Task: estimate the LDA result for Bi2Te3 (R-3m) (-2.25% biaxial strain in the (0001) plane).
Answer: electron effective mass 0.08 m_e
In the lab, unstrained Bi2Te3 (tetradymite, R-3m) shows an electron mass of 0.58 m_e (density-of-states).

Task: estimate the r²SCAN+D3(BJ) result for rhombohedral Ca₂SiCO₆ (R32, rhombohedral).
Answer: electron effective mass 0.71 m_e

Task: estimate the vdW-DF-cx result for BTiN2Cl (I-4m2).
Answer: electron effective mass 1.58 m_e

Q: What does GLLB-SC give for orthorhombic KScSn₂O₆ (Pmm2, orthorhombic) (+1.5% equibiaxial strain in (010))?
A: The electron effective mass is 0.37 m_e.

Task: estimate the PBE result for In2Al2P3As (R3m) (-3.6% biaxial strain in the (0001) plane).
Answer: electron effective mass 0.27 m_e

Q: What does LDA give for MnPSe3 (R-3) (+1.5% shear strain between [11-20] and [1-100]) (remark: doubtful)?
A: The electron effective mass is 1.51 m_e.

Q: What does PBE give for rhombohedral LiAgTaNbO₆ (R3, rhombohedral)?
A: The electron effective mass is 1.32 m_e.

Q: What does PBEsol give for monoclinic Ge₂CO₆ (C2, monoclinic) (+4.5% shear deformation between [010] and [100])?
A: The electron effective mass is 0.52 m_e.

Task: estimate the WC result for rhombohedral In₇P₅As₂ (R3m, rhombohedral) (remark: doubtful: the gap is so narrow that the bands may be inverted).
Answer: electron effective mass 0.03 m_e

Task: estimate the GLLB-SC result for Ga7BN8 (Pm).
Answer: electron effective mass 0.23 m_e

Task: estimate the GFN1-xTB (tight binding) result for 24R-silicon carbide (R3m, rhombohedral) (+1% equibiaxial strain in (0001)).
Answer: electron effective mass 0.59 m_e
Experimentally, unstrained SiC (phase not stated) has an electron mass of 0.6 m_e (mean value).

Task: estimate the PBE result for orthorhombic Hf₂ZrTiO₈ (Pmm2, orthorhombic) (-2% equibiaxial strain in (001)).
Answer: electron effective mass 1.44 m_e